- AlH2(CH2CHCH2)* → AlH(CH2CHCH2)* + H* on Al/Co-terminated CoAl(110): rev-vdW-DF2 (remark: this method missed its lab check) activation barrier from the adsorbed reactant 0.01 eV, energy of the transition state relative to the gas-phase reactant -3.57 eV
- F-covered Cu(111) at a coverage of 18.2 F atoms/nm², starting from the clean surface, removal of one surface atom as Cu(g), 0.66 nm² cell: RPBE//r2SCAN+rVV10 (remark: not checked against measurements; a rebuilt layer, which a real surface needn't reach; an upper bound) removal energy (at the easiest site found, with any ligands taken from the surface) 2.79 eV